First-principles data

With PBEsol on r2SCAN geometries, we obtain for an additional Bi atom in organosilicate glass (SiCOH) with a 25% fraction of CH$_{2}$ bridging groups (charge +1, Fermi level at mid-gap, mean over cells' lowest sites) (remark: not checked against measurements; the glass is a bond-switching model) a formation energy in the Bi-rich limit (bulk Bi reference) of 3.12 eV and an E$_{sol}$ vs. isolated Bi atom of 0.22 eV. With HSE06-D3(BJ)//r2SCAN+rVV10 with a CCSD(T) cluster correction, we obtain for the reaction Cl* + H* → HCl(g) (recombinative desorption) at two neighbouring rebonded atoms at a step's foot (Si-Cl and Ge-H) on otherwise Cl-passivated Si(001)-2×1 surface with rebonded SB steps (4.73 nm² cell) (remark: r2SCAN+rVV10 missed its lab check on barriers; the saddle may be that of another motion) an activation energy of 2.47 eV and a reverse barrier height with respect to the products in their adsorbed state of 0.06 eV.